Computed values

formula  space group  system  theory  remark  result
bixbyite In2O3  Ia-3  substitutional scandium impurity at the indium site, indium site of C2 point symmetry, uncharged defect  GGA-PBEsol  -  on-site force constant of Sc along the softest direction 12.3 eV/Å²; on-site IFC of Sc (intermediate axis) 14.3 eV/Å²; on-site force constant of Sc along the stiffest direction 14.9 eV/Å²
monoclinic HfO2  P2_1/c  substitutional scandium impurity at the hafnium site, charge state -1  GGA-PBEsol  -  on-site force constant of Sc along the softest direction 14.4 eV/Å²; on-site IFC of Sc (intermediate axis) 15.6 eV/Å²; on-site force constant of Sc along the stiffest direction 15.9 eV/Å²
diamond cubic Si  Fd-3m  scandium at a substitutional site, q = +1, Sc displaced from the lattice site after relaxation  r²SCAN  rough, as its electronic state depends on the k-points; rough, as an atom is too loosely held to be harmonic; sensitive to a small gap between the defect's levels  on-site force constant of Sc along the softest direction 4.7 eV/Å²; on-site IFC of Sc (intermediate axis) 6.2 eV/Å²; on-site force constant of Sc along the stiffest direction 11.9 eV/Å²
3C-SiC  F-43m  Sc on Si's site, charge -1  HSE  from a small supercell, whose images affect the defect strongly  isotropic on-site force constant of Sc 21.3 eV/Å²
ZnInGaO4  R3m  substitutional scandium impurity at the indium site, ordered model, charge q = 0  GGA-PBEsol  -  on-site force constant of Sc along the softest direction 7.5 eV/Å²; on-site IFC of Sc (intermediate axis) 14.5 eV/Å²; on-site force constant of Sc along the stiffest direction 14.5 eV/Å²
C  Fd-3m  Sc on C's site, charge +1  GGA-PBEsol  rough, as its electronic state depends on the k-points; rough, as it relaxed to another structure than r2SCAN's; that move may be an artifact of one k-point; rough, as its distortion may be an artifact of one k-point  on-site force constant of Sc along the softest direction 17.6 eV/Å²; on-site IFC of Sc (intermediate axis) 31.2 eV/Å²; on-site force constant of Sc along the stiffest direction 57.2 eV/Å²
periclase (MgO)  -  substitutional scandium impurity at the magnesium site, charge state +1  GGA-PBEsol  -  isotropic on-site force constant of Sc 19.4 eV/Å²